DFT results

bilayer of WSSe (S-W-Se from the bottom) on MoSe2 with its upper layer shifted 5/6 of the cell's long diagonal from AbA AbA stacking, sites lettered from the bottom, anions in capitals, strained to a common lattice, AbA BcB is at 1/3 by r2SCAN+rVV10 (remark: not checked against measurements) => energy measured from that of the AbA BcB registry 47.34 meV per unit cell, interlayer spacing d (between the facing atomic planes) 3.532 Å, out-of-plane potential difference (top minus bottom, in vacuum) 682.4 mV